First-principles data

[PBEsol] NaNbO₂ [P6₃/mmc]: calculated minimum direct band gap = 1.67 eV
[HSE06] Sr₂TaMoO₆ [I4/m]: calculated minimum direct band gap = 2.17 eV, density ρ = 7.01 g/cm^3
[HSE06] Li9SbAs2 [Immm]: calculated minimum direct band gap = 1.53 eV, density ρ = 3.04 g/cm^3, energy relative to the most stable decomposition products = 24 meV atom⁻¹
[HSE06] AgCuO₂ [C2/m]: calculated minimum direct band gap = 1.19 eV
[PBE] K₂NaInAs₂ [Ibam]: calculated minimum direct band gap = 0.61 eV
[HSE06] TaI₂Br₃ [Pmmn]: calculated minimum direct band gap = 2.83 eV, calculated SOC-corrected band gap = 2.52 eV
[r2SCAN] CuMnTeO6 [C2]: calculated minimum direct band gap = 0.84 eV
[r2SCAN] tetragonal CsN3 [I4/mcm]: calculated minimum direct band gap = 4.65 eV
[HSE06] Na₂Ni₃S₄ [Immm]: calculated minimum direct band gap = 2.08 eV
[r2SCAN+rVV10] Ba4SnS5 [I4]: calculated minimum direct band gap = 2.41 eV
[HSE06] RbLuTe₂ [P3̄m1]: calculated minimum direct band gap = 2.45 eV
[HSE06] LuMg2InTe5 [P3m1]: calculated minimum direct band gap = 1.18 eV